Computed values

Q: What does DFT-r2SCAN give for a Bi substitutional on Sn (next to 4 Si) in trigonal Sn$_2$Ge$_3$Si$_7$ (space group P3m1) (1 out of 6)?
A: The a-axis lattice constant is 4.002 Å, the c-axis lattice parameter is 19.98 Å, the avg. dopant–NN distance (4 neighbors) is 2.658 Å and the volumetric strain based on volume per atom is 0.714 %.

Task: estimate the DFT-PBEsol result for Te substituting for Sb (site 2 of 2) in Ga3P2Sb (space group P3m1) (16.7% Te).
Answer: a-axis lattice constant 3.992 Å, c-axis lattice parameter 19.88 Å, avg. dopant–NN distance (4 neighbors) 2.657 Å and volumetric strain based on volume per atom 0.595 %